Simulation summary

Q: What does r2SCAN give for BaSrZnWO₆ (F-43m) (remark: doubtful: the cell and its end members may not have kept one structure)?
A: The E_mix (ref. Sr₂ZnWO₆ and Ba₂ZnWO₆, both Fm-3m) is 6.246 meV per atom.